Calculated properties

## MoRu6Al5 (space group Immm)
r²SCAN results
R(450 nm): 52 %
R(550 nm): 50 %
R(633 nm): 46 %
R(650 nm): 46 %

## ErNi2B2 (space group C2/c, no. 15)
r²SCAN results
R(450 nm): 45 %
R(550 nm): 52 %
R(633 nm): 52 %
R(650 nm): 54 %

## BaMg4Au (space group Pmma, no. 51)
r²SCAN results
R(450 nm): 64 %
R(550 nm): 67 %
R(633 nm): 67 %
R(650 nm): 67 %

## NbRhIrPt (space group Pmmm)
r²SCAN results
R(450 nm): 64 %
R(550 nm): 63 %
R(633 nm): 63 %
R(650 nm): 63 %

## La2GaSn2 (space group C2/m, no. 12)
r²SCAN results
R(450 nm): 49 %
R(550 nm): 49 %
R(633 nm): 50 %
R(650 nm): 50 %

## Mo3Cr (space group Fm-3m, no. 225)
r²SCAN results
R(450 nm): 61 %
R(550 nm): 60 %
R(633 nm): 60 %
R(650 nm): 60 %

## AgIn4SbSe8 (space group R3m)
r2SCAN+rVV10 results
R(450 nm): 33 %
R(550 nm): 34 %
R(633 nm): 34 %
R(650 nm): 33 %

## Ca2Ir5InSi2 (space group P4/mbm, no. 127)
r²SCAN results
R(450 nm): 46 %
R(550 nm): 59 %
R(633 nm): 60 %
R(650 nm): 61 %

## Hf2Ta2Ir (space group I4/mmm, no. 139)
r²SCAN results
R(450 nm): 52 %
R(550 nm): 52 %
R(633 nm): 55 %
R(650 nm): 54 %

## Y5Ru4Sn (space group P4/mmm)
r²SCAN results
R(450 nm): 42 %
R(550 nm): 45 %
R(633 nm): 53 %
R(650 nm): 54 %

## V4CoIr4 (space group I4/mmm, no. 139)
r²SCAN results
R(450 nm): 65 %
R(550 nm): 66 %
R(633 nm): 63 %
R(650 nm): 63 %

## Ag6ZnSb (space group P-1, no. 2)
r²SCAN results
R(450 nm): 66 %
R(550 nm): 66 %
R(633 nm): 67 %
R(650 nm): 68 %